Simulation summary

Calculations on Sn2Pd3Sc2(11-20) in R3m, No. 160 (11.3 Å slab) with DFT (PBEsol) yield a workfunction of 4.01 eV. Calculations on Cr4W3V(110) in P4/mmm, No. 123 (8.4 Å slab) with HSE06 hybrid DFT yield a workfunction of 4.94 eV. With r2SCAN meta-GGA, we obtain for MgSr8Ba2(110) in C2/m, No. 12 (12.1 Å slab) a workfunction of 2.42 eV. Calculations on a (100) thin film of CrP (thickness ~9 Å, Mn replacing the outermost Cr atoms) with DFT (PBEsol) yield a workfunction of 4.57 eV. Calculations on the (001) surface of MgY2Se3 in I4/mmm (8.6 Å film) with HSE12s yield a workfunction of 2.12 eV. With SCAN+rVV10, we obtain for CuIr4(101) in I4/m, No. 87 (6.4 Å slab) a workfunction of 5.08 eV. Calculations on WNb(111) in Fd-3m, No. 227 (11.1 Å slab) with HSE06 hybrid DFT yield a workfunction of 3.51 eV. Calculations on HfY5P6(010) in C2/m, No. 12 (11.7 Å slab) with r2SCAN meta-GGA yield a workfunction of 3.22 eV. With TASK, we obtain for Ni3Pt4W2(100) in C2/m, No. 12 (8.1 Å slab) a workfunction of 3.79 eV. With r2SCAN meta-GGA, we obtain for the (010) surface of TiCoAs in Pnma (7.3 Å film) a workfunction of 4.35 eV. Calculations on GaPdRu2Sc4(11-20) in R-3m, No. 166 (9.1 Å slab) with HSE06 hybrid DFT yield a workfunction of 3.75 eV. With r²SCAN+rVV10, we obtain for Al2CuNi3Hf2(11-20) in P3m1, No. 156 (6.1 Å slab) a workfunction of 4.63 eV. Calculations on Au2Nb(001) in I4/mmm, No. 139 (6.0 Å slab) with rVV10+SOC yield a workfunction of 4.76 eV. Calculations on InAg2(010) in Pnma, No. 62 (4.2 Å slab) with r²SCAN+SOC yield a workfunction of 4.15 eV. With DFT (PBEsol), we obtain for a (11-20) thin film of Cu2Ag (around 8 Å thick, {211} surface in the parent cubic setting, substitutional Rh on the outermost Ag sites) a workfunction of 4.79 eV. Calculations on PtRh4(001) in I4/m, No. 87 (7.6 Å slab) with DFT-LDA yield a workfunction of 5.62 eV. Calculations on GaAuSr4(110) in P4/mmm, No. 123 (10.9 Å slab) with DFT (PBEsol) yield a workfunction of 2.69 eV. With r²SCAN+rVV10, we obtain for Mo2WV2(10-11) in R-3m, No. 166 (3.6 Å slab) a workfunction of 3.82 eV. Calculations on PtNbSi(110) in Pnma, No. 62 (8.2 Å slab) with HSE06 hybrid DFT yield a workfunction of 4.37 eV. Calculations on Al2Au7Mg(110) in I4/mmm, No. 139 (4.3 Å slab) with r2SCAN meta-GGA yield a workfunction of 4.50 eV. With r²SCAN+rVV10, we obtain for CoZr2Si(010) in Pmc2_1, No. 26 (15.9 Å slab) a workfunction of 3.83 eV. With HSE06 hybrid DFT, we obtain for TlMg2(10-10) in P-62m, No. 189 (14.1 Å slab) (remark: doubtful) a workfunction of 3.86 eV. Calculations on the (11-20) surface of Np2NSb in R-3m (6.7 Å film) with DFT-LDA yield a workfunction of 3.48 eV. With DFT-LDA, we obtain for the (110) surface of VIrAl2 in Fm-3m (8.5 Å film) a workfunction of 4.75 eV.